Computed values

[TASK] O vacancy near the interface of amorphous Al2O3 on bixbyite In2O3(001), 0.0 Å into the bixbyite In2O3 from interface 1, at a site bonded to 1 Al + 2 In (remark: one site in one model; shallow levels aren't counted): stable charge with the Fermi level at the VBM of bixbyite In2O3 = 2 e, stable charge with the Fermi level at the CBM of bixbyite In2O3 = 0.00 e